Calculations on HfCl4 adsorbed on a full inhibitor layer of (3-aminopropyl)triethoxysilane (bound by APTES + H* → SiC7H18NO2* + C2H6O; 1.4 per nm²) on amorphous SiO2 with 4.1 OH per nm² (1.45 nm² cell) with r2SCAN+rVV10 (remark: not checked against measurements; one patch of a glass that a learned potential made; the slab has a lower form) yield a non-dissociative adsorption energy (negative if bound) of -0.88 eV.